Simulation summary

ilmenite ZnSnO₃, Cd_Sn defect, 25% Cd
functional: DFT (PBEsol)
net spin moment of the cell: 2 μB
largest spin moment on one atom: 0.289 μB

PdNiGa [P4/nmm], Al_Ga defect, 1 in 8
functional: BEEF-vdW
density of states within about 0.4 eV of the Fermi level: 0.685 states/eV per atom

PdNiF₂ [R3̄m], (112̄0) slab, 4.3 Å film
functional: DFT (PBEsol)
mean distance to the nearest neighbour: 2.017 Å
distance between the film's outermost nuclei: 2.778 Å
shortest distance between two atoms: 1.870 Å

CrB-type ScSi [Cmcm], Ti_Sc defect, 1 in 14
functional: MACE-MPA-0 (machine-learned potential)
substitution energy: 0.5 eV

BaThP₂O₈ [C2/c], v_O⁰ defect (site 3 of 4), 48-atom cell, from the pure elements
functional: DFT (PBEsol)
remark: doubtful: the cell isn't fully relaxed
formation energy: 4.7 eV

NaAlPb₂O₆ [R3], v_Pb⁰ defect (site 1 of 2), 40-atom cell
functional: DD-r²SCANH
calculated gap between filled and empty levels: 0.000 eV
net spin moment of the cell: 4 μB
largest spin moment on one atom: 0.678 μB

Ni₃AuBi₈ [R3̄], (0001) slab, 3.7 Å film
functional: WC
remark: doubtful: it includes the strain energy of another functional's geometry
surface energy: 0.6 J/m2

AgMnSe₂ [P3̄m1], v_Se⁰ defect, 36-atom cell
functional: DFT (r2SCAN)
mean outward shift of the defect site's first shell of neighbours: -0.296 Å
largest shift of a host atom: 0.682 Å

MoPd2 [Cmcm], (001) surface, 11.1 Å film
functional: DFT (r2SCAN)
mean distance to the nearest neighbour: 2.628 Å
distance between the film's outermost nuclei: 9.025 Å
shortest distance between two atoms: 2.436 Å

Hf3ZrSe4Te4 [P3m1], Sb substituting for Te (site 2 of 4), 1 in 12
functional: optB88-vdW
density of states within about 0.4 eV of the Fermi level: 0.277 states/eV per atom

Mg₂Pd₈Zn [Cmmm], In_Mg defect, 1 in 6
functional: DFT (r2SCAN)
density of states within about 0.4 eV of the Fermi level: 0.682 states/eV per atom

Pb₆Se₅Te [C2/m], (010) slab, 6.5 Å film
functional: DFT (r2SCAN)
surface energy: 0.6 J/m2

Ga3AlN4 [Pmm2], neutral Ga vacancy (site 1 of 2), 32-atom cell, from the pure elements
functional: hybrid DFT (HSE06)
formation energy: 7.8 eV

KTlI2 [R-3m]
functional: hybrid DFT (HSE06)
lattice constant a: 5.042 Å
lattice constant c: 24.77 Å

Zr₅Ge₃ [P6₃/mcm], Sn_Ge defect, 1 in 12
functional: hybrid DFT (HSE06)
substitution energy: 0.9 eV

LuPb2SbO6 [C2/m], neutral H interstitial, 30-atom cell
functional: r²SCAN+rVV10
remark: doubtful: the cell's symmetry or starting geometry may have kept it from a lower structure
net spin moment of the cell: 1 μB
largest spin moment on one atom: 0.494 μB

Rh₅Ni₄ [I4/mmm]
functional: PET-OMat-S (machine-learned potential)
elastic constant C44: 141.0 GPa
Poisson's ratio (Hill average): 0.295
longitudinal speed of sound in a polycrystal: 5.625 km/s
transverse speed of sound in a polycrystal: 3.034 km/s
elastic Debye temperature: 431.8 K

Au6AgBi5In4 [Fmmm]
functional: hybrid DFT (HSE06)
formation energy: 0.1 eV/atom

IrNiCu₂ [P4mm], (110) slab, 9.2 Å film
functional: DFT (r2SCAN)
calculated band gap: 0.0 eV

SrAuBi [P-6m2], (11-20) surface, 11.9 Å film
functional: r²SCAN+D3(BJ)-ATM
work function: 3.4 eV

Ti₆PdIn [Pm3̄], Co_Pd defect, 1 in 4
functional: DFT (r2SCAN)
density of states within about 0.4 eV of the Fermi level: 1.206 states/eV per atom

Zr2TaVNb12 [Imm2]
functional: DFT (r2SCAN)
density of states within about 0.4 eV of the Fermi level: 1.401 states/eV per atom
energy of mixing from ZrTaNb6 and ZrVNb6 in the Amm2 structure: -0.444 meV/atom

Ti₅NbIr₆ [Immm]
functional: DFT (PBEsol)
lowest optical phonon at the zone centre (negative if imaginary): 64.10 cm⁻¹

VSn₂, (0001) slab, about 7 Å thick
functional: DFT-LDA
density of states within about 0.2 eV of the Fermi level: 1.252 states/eV per atom
spin polarisation near the Fermi level: 33.61 %
largest spin moment on one atom: 1.791 μB